DFT results

formula & symmetry & method & result \\
\hline
Cu$_{2}$Ag$_{3}$Zn$_{4}$ & C2/m & r2SCAN & resistivity–mean free path product along the worst axis 13.4 ×10⁻¹⁶ Ω m² \\
ScRh$_{3}$Zn$_{2}$ & P-3m1 & r2SCAN & Sc 3d PDOS at E$_{F}$ (states/eV/Sc atom) 0.21; Rh 4d PDOS at E$_{F}$ (states/eV/Rh atom) 0.50; Zn 3d PDOS at E$_{F}$ (states/eV/Zn atom) 0.015 \\
Ca$_{2}$LaBiO$_{6}$ & R-3 & r2SCAN & hole effective mass in the ab plane 4.5 m_e; hole effective mass along c 4.5 m_e \\
Ni$_{3}$Sb$_{2}$Se$_{2}$ & C2/m & r2SCAN & plasma frequency 4.01 eV; Fermi-surface rms average of v$_{F}$ 4.25 ×10⁵ m/s; figure of merit ρ$_{0λ}$ 14.5 ×10⁻¹⁶ Ω m²; minimum plasma frequency 3.20 eV; maximum plasma energy ħω_p 4.44 eV; ρλ product along the best axis 12.6 ×10⁻¹⁶ Ω m² \\
AmSb$_{3}$O$_{9}$ & Cmcm & r2SCAN & per-atom electron population of the occupied Am(6d) states 1.0; centroid of the occupied Am 6d PDOS (E$_{VBM}$ = 0) -3.85 eV; per-atom electron population of the occupied Am(5f) states 6.2; centroid of the occupied Am 5f PDOS (E$_{VBM}$ = 0) -0.42 eV; per-atom electron population of the occupied Sb(5s) states 0.7; centroid of the occupied Sb 5s PDOS (E$_{VBM}$ = 0) -9.14 eV \\
Fe$_{2}$SbTe$_{3}$ & Pm & r2SCAN & plasma frequency 0.72 eV; Fermi-surface rms average of v$_{F}$ 2.13 ×10⁵ m/s; figure of merit ρ$_{0λ}$ 233 ×10⁻¹⁶ Ω m²; minimum plasma frequency 0.48 eV; maximum plasma energy ħω_p 0.82 eV; ρλ product along the best axis 167 ×10⁻¹⁶ Ω m² \\
Y$_{2}$NpN$_{4}$ & Pbam & r2SCAN & second-order elastic constant C$_{44}$ 115 GPa; second-order elastic constant C$_{55}$ 51.9 GPa; second-order elastic constant C$_{66}$ 92.3 GPa \\
BaGa2As2 & P21/c & r2SCAN & E$_{g}$ (r2SCAN, no SOC) 1.50 eV \\
K2CaCeO4 & P2/m & r2SCAN + spin-orbit coupling & spin-splitting energy ΔE (VB) 0.00 meV; linear-in-k valence-band spin-splitting parameter 0.00 eV Å; conduction-band spin splitting 0.00 meV; spin-splitting coefficient α$_{CB}$ 0.00 eV Å \\
Mg$_{6}$Pt$_{2}$Au & P-3m1 & r2SCAN & nearest-neighbour bond length d(Mg–Au) 2.62 Å; nearest-neighbour bond length d(Mg–Pt) 2.65 Å \\
ScSeBr & Pmmn & r2SCAN+rVV10 & electron effective mass parallel to the layers 1.2 m_e; density of states effective mass for electrons 2.9 m_e; N$_{c}$ at 300 K 1.2e+20 cm⁻³; energy separation to the next conduction band 0.00 eV; m$_{h}$* 0.59 m_e; in-plane m$_{h}$* 0.40 m_e \\
EuPtSbO$_{6}$ & P-31c & r2SCAN & saturation magnetization 0.59 T \\